Computed values

| compound | case | method | remark | adsorption energy before reaction (negative if bound) [eV] | reaction energy (from the separated reactants to the product) [eV] |
|---|---|---|---|---|---|
| otherwise hydrogen-terminated Si(001) 2x1 surface with non-rebonded SB-type steps | reaction Si2H6(g) → Si2H5* + H* (dissociative adsorption) at two neighbouring atoms of a step's edge (bare Si and bare Si), slab model with a 4.73 nm² lateral cell | HSE06-D3(BJ)//r2SCAN+rVV10 | not checked against measurements | -0.61 | -2.70 |